First-principles data

Task: estimate the DFT (r2SCAN) result for neutral V_Hf in MgHfRhGa (F-43m, cubic) (simulation box of 32 atoms).
Answer: DOS within ~0.4 eV of EF 0.482 states/eV per atom

Q: What does r²SCAN+D3(BJ)-ATM give for TiMoC (I41md)?
A: The DOS within ~0.4 eV of EF is 0.613 states/eV per atom.

Task: estimate the hybrid DFT (HSE06) result for P_C in Ta2CN (P-6m2, hexagonal) (1 out of 8).
Answer: DOS within ~0.4 eV of EF 0.395 states/eV per atom

Q: What does DFT-PBEsol give for Al_Si in Y3Co7Si2 (C2/m, monoclinic) (1 out of 6) (remark: doubtful: it relaxed to a cell whose proportions differ from the given one's by over 8%)?
A: The DOS within ~0.4 eV of EF is 1.037 states/eV per atom, the spin polarization P close to the Fermi level is -22.06 %, the net μ_spin per cell is 7.514 Bohr magnetons and the largest single-site spin moment (m_max) is 1.134 Bohr magnetons.

Q: What does MGGAC give for MgHf3Pd4 (P4/mmm, tetragonal)?
A: The DOS within ~0.4 eV of EF is 0.803 states/eV per atom.

Q: What does DFT (r2SCAN) give for MgCdCu3Si (P6_3mc, hexagonal) (remark: doubtful)?
A: The DOS within ~0.4 eV of EF is 0.215 states/eV per atom.

Q: What does rev-vdW-DF2 give for HfTiSnSe6 (Cm)?
A: The DOS within ~0.4 eV of EF is 0.263 states/eV per atom.

Task: estimate the vdW-DF-cx result for Ge_Si (next to 6 Fe, 1 Mn and 6 Si) in MnFe3Si4 (R3, rhombohedral) (1 out of 16).
Answer: DOS within ~0.4 eV of EF 0.873 states/eV per atom, spin polarization P close to the Fermi level -7.32 %, net μ_spin per cell 3.168 Bohr magnetons and largest single-site spin moment (m_max) 0.471 Bohr magnetons